First-principles data

Crystal, Symmetry, Case, Functional, Remark, Surface energy per unit area [J m-2], experiment
Ga2CS, R3m, "(11-20) surface, 10.5 Å film", r²SCAN, doubtful: it includes the strain energy of another functional's geometry, 1.10, -
CuAuPtCo(110) surface, "Pmm2, #25", 6.7 Å film, EAM (force field), -, 1.72, -
Ga2PSb(100) surface, "Pmn21, #31", 8.3 Å film, GGA-PBEsol, doubtful: it includes the strain energy of another functional's geometry, 0.50, -
Si2CGe(11-20) surface, "P3m1, #156", 8.5 Å film, MACE-MPA-0 (machine-learned potential), -, 0.66, -
rock-salt ZrN, Fm-3m, "(110) surface, 6.4 Å film", GGA-PBE, -, 2.66, -
NiZr2P(010) surface, "P21/m, #11", 7.3 Å film, GGA-PBE, -, 1.97, -
Ag3Ni(111) surface, "Pm-3m, #221", 4.6 Å film, EAM (force field), -, 1.01, -
KGaF4 (potassium tetrafluorogallate), "I-4m2, #119", "(100) surface, 3.7 Å film", LDA, doubtful: it includes the strain energy of another functional's geometry, 0.24, -
AgAu(11-20) surface, "R-3m, #166", 7.2 Å film, vdW-DF, -, 0.96, -
tetragonal SiS2, I-42d, "(110) surface, 10.0 Å film", PET-OMat-S+D3(BJ) (machine-learned potential), -, 0.77, -
Mo2WSi6(001) surface, "C222, #21", 6.6 Å film, LDA, doubtful: it includes the strain energy of another functional's geometry, 2.45, -
ZnMg5O6(010) surface, "Cmmm, #65", 19.0 Å film, SevenNet-0 (machine-learned potential), -, 0.83, -
WGeSi(110) surface, "I4mm, #107", 11.5 Å film, PET-MAD-S 1.6 (machine-learned potential), -, 1.74, -
GaIn2NAs2(100) surface, "Imm2, #44", 7.7 Å film, PBE+D4, doubtful: it includes the strain energy of another functional's geometry, 0.53, -
Cd2SSe(11-20) surface, "R-3m, #166", 7.8 Å film, GGA-PBE, doubtful: it includes the strain energy of another functional's geometry, 0.42, -
AlBN2, R3m, "(11-20) surface, 7.2 Å film", LDA, doubtful: it includes the strain energy of another functional's geometry, 1.90, -
LiYNCl, R3m, "(11-20) surface, 3.5 Å film", GGA-PBE, -, 0.72, -
MoW2(001) surface, "Fmmm, #69", 6.7 Å film, EAM (force field), -, 2.68, -
anti-NiAs-type niobium nitride(10-10) surface, -, 10.2 Å film, r²SCAN, doubtful: it includes the strain energy of another functional's geometry, 2.44, -
SnPb4S5(11-20) surface, "R-3m, #166", 8.4 Å film, PET-OMat-S (machine-learned potential), -, 0.22, -
CsCl-type potassium chloride(110) surface, -, 10.8 Å film, PET-OMat-S (machine-learned potential), -, 0.18, KCl (Fm-3m): surface energy 0.11 J/m² (298 K)
BaMgC2O6, R-3m, "(11-20) surface, 7.5 Å film", MACE-MPA-0 (machine-learned potential), -, 0.84, -
MoWC2(10-10) surface, "P-3m1, #164", 7.6 Å film, GGA-PBE, -, 2.33, -
AlIn2P2As(11-20) surface, "P3m1, #156", 6.1 Å film, LDA, doubtful: it includes the strain energy of another functional's geometry, 0.81, -